First-principles data

PBEsol gives Ti4IrCo [P4/mmm, #123] (under +3.6% shear between [100] and [001]) a net spin moment of 0.03 Bohr magnetons per atom. BEEF-vdW gives Sr3Mg3SeTeS4 [C2] a volume of 25.1 Å³ per atom. PBEsol predicts that CoNi2In3 [P4/mmm] has a bulk modulus of 142 GPa. WC+SOC predicts that Zn3Se2Te [I-4m2, #119] (+1% axial strain in the [100] direction) has a calculated smallest valence-to-conduction band gap at the same k-point of 0.598 eV. mBEEF predicts that BaSrMgGa2P4 [Cm, #8] has a harmonic mean of the directional hole effective masses of 0.619 mₑ. r2SCAN+SOC gives V2GaB [P63/mmc] a calculated band gap of 0.00 eV. rigid-ion Morse (force field) predicts that calcium metagermanate wollastonite (+0.8% (001) biaxial strain) has a total energy per atom referenced to zero strain of 0.886 meV/atom and a mean biaxial stress (tension positive) of 1.245 GPa. PBEsol predicts that Sr2Mn4PbSi3 [Amm2, #38] (lattice fixed to that of Sr2Mn4Si3Ge) has an electronic DOS in a window of about ±0.2 eV centered on the Fermi energy of 0.528 states/eV per atom, a spin polarization P close to the Fermi level of 2.56 % and a largest atomic spin magnetic moment of 1.930 Bohr magnetons. MACE-MPA-0 (machine-learned potential) gives TaRu4 [I4/m, #87] a C44 of 146.5 GPa, a Voigt-Reuss-Hill Poisson ratio ν_VRH of 0.307, a polycrystalline longitudinal sound velocity of 5.631 km/s, a transverse sound velocity vt of the polycrystalline aggregate of 2.970 km/s and a θD from elastic constants of 403.6 K. SevenNet-0 (machine-learned potential) gives YAuPb [P63/mmc, #194] (remark: doubtful: it relaxed to a cell whose proportions differ from the given one's by over 8%) a lowest zone-centre optic mode frequency (negative when imaginary) of -46.05 1/cm. TM predicts that Cd5Hg2Te7 [R3m] (remark: doubtful: it includes the strain energy of another functional's geometry) has a formation energy from the elements of -0.25 eV atom⁻¹. HSE06+D3(BJ) gives C8H18N4O6 [P21/c, #14] (at p = 2 GPa) a calculated band gap of 5.06 eV. BEEF-vdW predicts that Ag3GeF7 [R3m] (on the lattice of Ag3TiF7) has a 50th-percentile optical transition energy of 8.962 eV. r²SCAN predicts that ilmenite-type calcium metastannate (under +2.25% shear between [1-100] and [11-20]) has an average nearest-neighbor distance of 2.105 Å, a smallest first-neighbour distance of oxygen of 2.055 Å and a largest O–ligand distance in the first coordination shell of 2.474 Å. MACE-MPA-0 (machine-learned potential) predicts that Ba4TaNbO9 [P3c1] has an arithmetic mean of the Voigt and Reuss shear moduli of 21.86 GPa, a VRH Young's modulus of 59.03 GPa, a C11 of 138.8 GPa, a C12 of 85.73 GPa, a C13 of 26.58 GPa and a C33 of 82.31 GPa. PBEsol predicts that Hf3RhCo4Ir4 [P2/m] has a volume of 13.9 Å³ per atom.